DFT results

Task: estimate the RPBE-D3//r2SCAN+rVV10 result for MeOH adsorbed on Ge(100)-(2×1), with one SH and one H on each dimer, and every SH on the same side of the row (molecular adsorption, coverage 0.78 nm⁻²) (remark: not checked against measurements).
Answer: binding energy to the surface (negative if bound) -0.45 eV

Q: What does DFT (r2SCAN) give for an O atom (bonded to 3 In and 1 Zn; 3.52 Å from the defect) at an O vacancy (charge 0; the missing O was bonded to 3 In; nearest metals In at 1.6 Å, In at 2.0 Å, In at 2.1 Å, Zn at 3.6 Å and Zn at 3.6 Å) in amorphous oxide of In and Zn in the atomic ratio 2:1 (remark: not checked against measurements; a learned potential made the glass; with the core hole its sign may differ)?
A: The O 1s binding energy shift in the initial-state approximation, relative to the O mean in the pristine film is 0.46 eV and the O 1s binding energy shift in the initial-state approximation, relative to the same atom without the defect is 0.16 eV.

Task: estimate the r2SCAN+rVV10 result for a free-standing β-Ga2O3 (-201) slab (C2/m phase) with 4 cation layers (clean slab, indexed to a 12.2 × 3.0 × 5.8 Å bulk cell) (remark: not checked against measurements).
Answer: surface stress fxx (x along the 3.04 Å cell edge, tensile > 0) -2.81 N/m, surface stress ⊥ 3.04 Å cell edge (+ tensile, − compressive) -2.34 N/m and magnitude of the surface shear stress along the 3.04 Å cell edge 0.01 N/m

Q: What does RPBE//rev-vdW-DF2 give for SiClF3(a) → SiF3(a) + Cl(a) on CoSi2(110)-Co/Si (remark: the reactant is unbound in this method, so this means little)?
A: The ETS − EIS, with the adsorbed reactant as initial state is 0.86 eV.

Q: What does harmonic transition-state theory on rev-vdW-DF2 give for Ir(CH2CHCH2)3(a) → Ir(CH2CHCH2)2(a) + CH2CHCH2(a) on oxygen-precovered iridium (111) at 5.0 O nm⁻² (1.61 nm² surface supercell) (remark: this method missed its lab check on clean surfaces' barriers; any barrier to entering the layer is left out; DFT didn't follow the whole path; may be too fast, as any rise to the separated fragments isn't counted)?
A: The log10 of the reactive sticking coefficient at 300 °C, neglecting site blocking by the layer is 0.0.

Q: What does DD-PBE0 on HSE06 geometries give for a Ni-on-Si substitution (NiSi) in zinc-blende Si0.5Ge0.5 (an ordered alloy, charge -1, spin 1/2, about Cs symmetry, nucleus: Ni with 4 Ge at 2.29 to 2.35 Å, part of the defect and with the most spin) (remark: transition-metal guests' couplings missed their lab check; not the lowest state that a search found; not HSE06's ground state; much of the isotropic part may be the PAW potential's error; the orbital term is left out, and may be large)?
A: The ⁶¹Ni isotropic hyperfine coupling constant a_iso is 15.7 MHz.

Q: What does hybrid DFT (HSE06) give for P on Si's site next to Ti on Si's site in beta-Si3N4 (P63/m) (charge -2, spin 1/2, about C1 symmetry, nucleus: Si with 4 N at 1.68 to 1.75 Å, 3.1 Å from the atom with the most spin, the higher in isotropic coupling's size of 2 such) (remark: the isotropic part lacks core polarization)?
A: The ²⁹Si A-tensor principal component of least magnitude is -25.2 MHz, the ²⁹Si A-tensor principal component of second-largest magnitude is -25.6 MHz and the ²⁹Si A-tensor eigenvalue of greatest magnitude is -29.8 MHz.

Task: estimate the DFT (r2SCAN) result for an O atom (bonded to 2 Ga and 1 Zn; 3.63 Å from the defect) at an O vacancy with one H 2.4 Å away (charge -1; as H on metal; the missing O was bonded to 1 Ga and 3 Zn; the metals nearest to the vacant site are Zn at 1.6 Å, Ga at 1.8 Å, Zn at 2.0 Å, Zn at 2.5 Å and Zn at 3.5 Å) in amorphous Ga-Zn oxide (Ga:Zn = 1:2) (remark: such values missed their lab check; a learned potential made the glass; metals trap two of the electrons, and in HSE06 such forms are almost never as stable as charge +1).
Answer: NQCC C_Q for ¹⁷O 5.82 MHz and electric-field-gradient (EFG) asymmetry η 0.53

Q: What does harmonic transition-state theory on RPBE//rev-vdW-DF2 give for the reaction Rh(EtCp)(chd)* → Rh(EtCp)* + chd* on Rh(211) precovered with 1.1 (EtCp) per nm² (1.78 nm² cell, chd: 1,3-cyclohexadiene) (remark: DFT didn't follow the whole path; may be too fast, as any rise to the separated fragments isn't counted)?
A: The log10 of the reactive sticking coefficient at 300 °C, neglecting site blocking by the layer is -6.8.

Task: estimate the r2SCAN with HSE06 band edges result for a Na-on-Ga substitution (NaGa) in luzonite Ga0.75Al0.25As (ordered alloy).
Answer: transition level ε(0/-1) measured from the VBM 0.37 eV, transition level ε(0/-1) measured down from the CBM 1.30 eV, transition level ε(-1/-2) measured from the VBM 0.66 eV and transition level ε(-1/-2) measured down from the CBM 1.01 eV

Task: estimate the PBE0-D3(BJ) on r2SCAN+rVV10 geometries result for the reaction Si-Si + NH3 → Si-NH2 + H-Si of one molecule with one Si-Si bond in amorphous Si40O70 (SiOₓ, x = 1.75) (for the bond that gave the lowest TS in the search) (remark: barely checked against measurements; the glass is a bond-switching model; probably about 0.2 eV too low, to judge by coupled cluster on molecules).
Answer: E_act with respect to the molecule's most favorable state next to the bond 2.06 eV

Task: estimate the r2SCAN+rVV10 result for an isolated slab with 8 metal-atom layers built from bulk non-polar Pbcn HfO2 in the (011) orientation (orientation given for a 4.9 × 5.7 × 5.2 Å bulk cell, each surface carrying 3 adsorbed H2O per 38 Å²) (remark: not checked against measurements; sensitive to the arrangement of H; the k-mesh can miss a band edge).
Answer: electron affinity (EA) based on the bulk conduction band edge, averaged over the top and bottom surfaces 1.33 eV